When a 2D sheet of ZrTiP2Cl2 (Pmm2) (1-layer-thick film) is calculated with PBE+D3(BJ), the electronic DOS in a window of about ±0.2 eV centered on the Fermi energy is 0.141 states/eV per atom. When wurtzite tin carbide is calculated with DFT-LDA, the E_form is 0.77 eV atom⁻¹. We ran PBE0@PBE on a (010)-oriented InAlPAs surface (Pm) (t_film = 18.4 Å) and found that its E_vac − E_CBM is 3.68 eV. When TaNbAsP (Imm2) is calculated with PET-MAD-S 1.6 (machine-learned potential), the frequency of the lowest Γ-point optical mode (negative values denote imaginary frequencies) is 133.5 cm^-1.